Calculated properties

wurtzite ZnO with uncompensated vacancies on 6.25% of the O sites (stress-free, Zn48O45 cell, single domain) was studied in PBEsol (remark: not checked against measurements; may be wrong, to judge by measurements), where its piezoelectric tensor component d33 equals 10.3 pm/V, its piezoelectric tensor component d31 equals -4.9 pm/V, its piezoelectric tensor component d15 equals -10.4 pm/V and its film piezoelectric modulus d33,f under substrate clamping, along c equals 5.66 pm/V.

wurtzite AlN with Ga on 12.5% of the cation sites and Gd on 12.5% of the cation sites (stress-free, one quasi-random Al36Ga6Gd6N48 cell, single domain) was studied in LDA (remark: the same calculation in r2SCAN+rVV10 missed its lab check), where its piezoelectric tensor component d33 equals 8.3 pm/V, its piezoelectric tensor component d31 equals -3.7 pm/V, its piezoelectric tensor component d15 equals -5.0 pm/V and its film piezoelectric modulus d33,f under substrate clamping, along c equals 5.39 pm/V.

Within r2SCAN+rVV10, Pca21-phase HfO2 with scandium on 6.25% of its cation sites, 1.56% of its O sites vacant to compensate and a further 3.12% vacant without compensation (cell and ions relaxed to zero stress, single Hf30Sc2O61 SQS cell, single-domain state, 1 along the long axis, 3 along P measured from the fluorite phase) (remark: not checked against measurements) is found to have a piezoelectric tensor component d33 of -2.8 pm/V, a piezoelectric tensor component d31 of -2.0 pm/V, a piezoelectric tensor component d32 of -1.7 pm/V, a piezoelectric tensor component d15 of -2.3 pm/V, a piezoelectric tensor component d24 of 6.5 pm/V and a film piezoelectric modulus d33,f under substrate clamping, along c of -3.95 pm/V.

Within HSE06, Pca21-phase ZrO2 with yttrium on 6.25% of its cation sites, 1.56% of its O sites vacant to compensate and a further 1.56% vacant without compensation (cell and ions relaxed to zero stress, single Zr30Y2O62 SQS cell, single-domain state, 1 along the long axis, 3 along P measured from the fluorite phase) (remark: not checked against measurements) is found to have a piezoelectric tensor component d33 of -1.8 pm/V, a piezoelectric tensor component d31 of -2.1 pm/V, a piezoelectric tensor component d32 of -2.3 pm/V, a piezoelectric tensor component d15 of -2.5 pm/V, a piezoelectric tensor component d24 of 8.3 pm/V and a film piezoelectric modulus d33,f under substrate clamping, along c of -3.17 pm/V.

Within r2SCAN+rVV10, Tb-doped polar orthorhombic Hf0.5Zr0.5O2 (Pca2₁) with Tb on 12.5% of cation sites and charge-compensating vacancies on 3.12% of O sites (cell and ions relaxed to zero stress, single Hf14Zr14Tb4O62 SQS cell, single-domain state, 1 along the long axis, 3 along P measured from the fluorite phase) (remark: not checked against measurements; functionals disagree widely) is found to have a piezoelectric tensor component d33 of -1.4 pm/V and a film piezoelectric modulus d33,f under substrate clamping, along c of -1.95 pm/V.

Within r2SCAN+rVV10, wurtzite AlN with Ca on 4.17% of the cation sites and Ta on 2.08% of the cation sites (stress-free, one quasi-random Al45Ca2TaN48 cell, single domain) (remark: this method missed its lab check) is found to have a piezoelectric tensor component d33 of 6.5 pm/V, a piezoelectric tensor component d31 of -2.6 pm/V, a piezoelectric tensor component d15 of -2.9 pm/V and a film piezoelectric modulus d33,f under substrate clamping, along c of 4.73 pm/V.

polar orthorhombic (Pca21) HfO2 with N on 3.12% of the anion sites and F on 3.12% of the anion sites (cell and ions relaxed to zero stress, Hf32O60N2F2 cell, single-domain state, 1 along the long axis, 3 along P measured from the fluorite phase) was studied in r2SCAN+rVV10 (remark: not checked against measurements), where its piezoelectric tensor component d33 equals -1.3 pm/V, its piezoelectric tensor component d31 equals -2.5 pm/V, its piezoelectric tensor component d32 equals -1.9 pm/V, its piezoelectric tensor component d15 equals -2.4 pm/V, its piezoelectric tensor component d24 equals 6.1 pm/V and its film piezoelectric modulus d33,f under substrate clamping, along c equals -2.67 pm/V.

Within r2SCAN, Gd-doped wurtzite Al0.75Sc0.25N with Gd on 2.08% of cation sites (fully relaxed, single Al35Sc12GdN48 SQS, single domain) (remark: the same calculation in r2SCAN+rVV10 missed its lab check) is found to have a piezoelectric tensor component d33 of 13.9 pm/V, a piezoelectric tensor component d31 of -5.2 pm/V, a piezoelectric tensor component d15 of -2.8 pm/V and a film piezoelectric modulus d33,f under substrate clamping, along c of 8.58 pm/V.

wurtzite BeO (stress-free, single domain) was studied in r2SCAN+rVV10 (remark: not checked against measurements), where its piezoelectric tensor component d33 equals 0.7 pm/V, its piezoelectric tensor component d31 equals -0.4 pm/V, its piezoelectric tensor component d15 equals -0.4 pm/V and its film piezoelectric modulus d33,f under substrate clamping, along c equals 0.56 pm/V.

Within LDA, Sc-doped polar orthorhombic Hf0.75Zr0.25O2 (Pca2₁) with Sc on 6.25% of cation sites and charge-compensating vacancies on 1.56% of O sites (cell and ions relaxed to zero stress, single Hf23Zr7Sc2O63 SQS cell, single-domain state, 1 along the long axis, 3 along P measured from the fluorite phase) (remark: not checked against measurements) is found to have a piezoelectric tensor component d33 of -2.4 pm/V, a piezoelectric tensor component d31 of -0.8 pm/V, a piezoelectric tensor component d32 of -2.1 pm/V, a piezoelectric tensor component d15 of -1.4 pm/V, a piezoelectric tensor component d24 of 8.2 pm/V and a film piezoelectric modulus d33,f under substrate clamping, along c of -3.45 pm/V.

polar orthorhombic (Pca21) Hf0.5Zr0.5O2 with Sc on 12.5% of the cation sites and Nb on 12.5% of the cation sites (stress-free, one quasi-random Hf12Zr12Sc4Nb4O64 cell, single domain, axis 1 the long one and 3 along the polarization as counted from fluorite) was studied in HSE06 (remark: not checked against measurements), where its piezoelectric tensor component d33 equals -1.7 pm/V, its piezoelectric tensor component d31 equals -8.0 pm/V, its piezoelectric tensor component d32 equals -2.2 pm/V, its piezoelectric tensor component d15 equals -6.4 pm/V, its piezoelectric tensor component d24 equals 6.7 pm/V and its film piezoelectric modulus d33,f under substrate clamping, along c equals -3.97 pm/V.

w-GaN with 18.8% Ge and 6.25% compensating vacancies on the cation sublattice (fully relaxed, single Ga36Ge9N48 SQS, single domain) was studied in HSE06 (remark: the same calculation in r2SCAN+rVV10 missed its lab check), where its piezoelectric tensor component d33 equals 2.8 pm/V, its piezoelectric tensor component d31 equals -1.4 pm/V, its piezoelectric tensor component d15 equals -3.1 pm/V and its film piezoelectric modulus d33,f under substrate clamping, along c equals 2.14 pm/V.